DFT results

## hexagonal silicon carbide [P63mc], interstitial oxygen at the basal 30° Shockley partial with an carbon core, 4H polytype, Burgers vector 1/3⟨1-100⟩, line along ⟨11-20⟩, glide plane (0001), core structure: glide set, with its core atoms paired along the line, one defect per 12.3 Å of line
DFT (r2SCAN) results
distance from O to its nearest atom (at the core, charge 0): 1.75 Å
Löwdin charge of O (at the core, charge 0): -0.73 e
distance of its best site from the core's centre (charge 0): 0.6 Å
excess Voronoi volume of its best site in the clean core (charge 0): 0.7 %

## Ta [Im-3m], interstitial O at the ⟨100⟩ edge dislocation, Burgers vector ⟨100⟩, line along ⟨011⟩, glide plane (011), one defect per 9.3 Å of line
DFT-PBEsol results
distance from O to its nearest atom (at the core): 2.03 Å
Löwdin charge of O (at the core): -0.48 e
distance of its best site from the core's centre: 2.3 Å
excess Voronoi volume of its best site in the clean core: 11.1 %

## cubic niobium [Im-3m], interstitial oxygen atom at the 71° 1/2⟨111⟩ dislocation (mixed character), dislocation with b = 1/2⟨111⟩ lying along ⟨111⟩ in the (110) slip plane, defect–image distance 8.5 Å along the line
DFT-PBEsol results
distance from O to its nearest atom (in the bulk): 2.03 Å
Löwdin charge of O (in the bulk): -0.52 e